Computed values

r²SCAN run on matlockite-type lead fluoride iodide finished: electronic permittivity = 5.48
r²SCAN run on NaSbSe2 (R-3m, no. 166) finished: electronic permittivity = 10.64, lowest optical vibration at Γ = 48 cm⁻¹, highest vibration at Γ, with the longitudinal shift = 207 cm⁻¹, mean frequency of the polar vibrations = 49 cm⁻¹
r²SCAN run on TlPt2Se3 (P-3m1) finished: electronic permittivity = 19.96
r²SCAN run on Ga3Na4Ge3O12Cl (P-43n, no. 218) finished: electronic permittivity = 2.50, lowest optical vibration at Γ = 76 cm⁻¹, highest vibration at Γ, with the longitudinal shift = 877 cm⁻¹, mean frequency of the polar vibrations = 163 cm⁻¹
r²SCAN run on scheelite-type lead tungsten oxide (I41/a, no. 88) finished: electronic permittivity = 4.57, lowest optical vibration at Γ = 59 cm⁻¹, highest vibration at Γ, with the longitudinal shift = 918 cm⁻¹; vs experiment: electronic permittivity = 4.3 (single crystal, in the basal plane, 293 K, infrared reflectivity oscillator fit)
r²SCAN run on ZnBaLiKF6 (F-43m, no. 216) finished: electronic permittivity = 2.34, lowest optical vibration at Γ = 74 cm⁻¹, highest vibration at Γ, with the longitudinal shift = 477 cm⁻¹
r²SCAN run on Sc5Al3O12 (Ia-3d) finished: electronic permittivity = 4.01, lowest optical vibration at Γ = 80 cm⁻¹, highest vibration at Γ, with the longitudinal shift = 868 cm⁻¹, mean frequency of the polar vibrations = 105 cm⁻¹
HSE06 run on cesium hexafluorostannate(IV) (P-3m1, no. 164) finished: electronic permittivity = 2.10, lowest optical vibration at Γ = 47 cm⁻¹, highest vibration at Γ, with the longitudinal shift = 575 cm⁻¹
r²SCAN run on tetragonal AuCsBr3 perovskite (I4/mmm, no. 139) finished: electronic permittivity = 12.11
r²SCAN run on bismuth rhenium oxide Bi4Re2O13 (P21, no. 4) finished: electronic permittivity = 4.34
r²SCAN run on calcium platinum titanium oxide Ca2PtTiO6 (P21/c, no. 14) finished: electronic permittivity = 7.13, lowest optical vibration at Γ = 29 cm⁻¹, highest vibration at Γ, with the longitudinal shift = 779 cm⁻¹, mean frequency of the polar vibrations = 31 cm⁻¹
r²SCAN run on wurtzite MgS (P63mc) finished: electronic permittivity = 3.76, lowest optical vibration at Γ = 93 cm⁻¹, highest vibration at Γ, with the longitudinal shift = 436 cm⁻¹; vs experiment: MgS (rock-salt, Fm-3m): electronic permittivity = 5.11
r²SCAN run on Sc2O3 (R-3c) finished: electronic permittivity = 4.39; vs experiment: Sc2O3 (Ia-3): electronic permittivity = 4 (square of refractive index)
r²SCAN run on NdTiNbO6 (Pna21) finished: electronic permittivity = 5.40, lowest optical vibration at Γ = 23 cm⁻¹, highest vibration at Γ, with the longitudinal shift = 857 cm⁻¹, mean frequency of the polar vibrations = 90 cm⁻¹
r²SCAN run on TiRb2OCl4 (P4mm, no. 99) finished: electronic permittivity = 2.75
r²SCAN run on LiBr3·2H2O (P1, no. 1) finished: electronic permittivity = 3.25
r²SCAN run on delafossite CuScO2 (R-3m) finished: electronic permittivity = 5.50, lowest optical vibration at Γ = 138 cm⁻¹, highest vibration at Γ, with the longitudinal shift = 747 cm⁻¹
r²SCAN run on BiLaSb2O8 (C2, no. 5) finished: electronic permittivity = 4.51, lowest optical vibration at Γ = 86 cm⁻¹, highest vibration at Γ, with the longitudinal shift = 718 cm⁻¹, mean frequency of the polar vibrations = 162 cm⁻¹
HSE06 run on rutile TiO2 (P42/mnm) finished: electronic permittivity = 6.01, lowest optical vibration at Γ = 74 cm⁻¹, highest vibration at Γ, with the longitudinal shift = 829 cm⁻¹, largest principal Born charge of Ti = 7.24 e, largest principal refractive index = 2.59; vs experiment: electronic permittivity = 7.37 (rutile, weighted mean over directions)
r²SCAN run on Ge2SiO6 (C2, no. 5) finished: electronic permittivity = 2.73, lowest optical vibration = 125 cm⁻¹, highest vibration at Γ, with the longitudinal shift = 1123 cm⁻¹, width of negative permittivity between 770 and 1250 cm⁻¹ = 6 cm⁻¹
r²SCAN run on Y5As2O10N3 (C2/m, no. 12) finished: electronic permittivity = 4.00
r²SCAN run on lithium palladium fluoride Li2PdF4 (P-1, no. 2) finished: electronic permittivity = 2.34, lowest optical vibration at Γ = 146 cm⁻¹, highest vibration at Γ, with the longitudinal shift = 635 cm⁻¹, total width of the hyperbolic ranges = 325 cm⁻¹, lowest polar vibration = 247 cm⁻¹
r²SCAN run on PbGeBr2Cl2 (P21, no. 4) finished: electronic permittivity = 4.95
r²SCAN run on Pb3S2I2 (R-3m, no. 166) finished: electronic permittivity = 8.90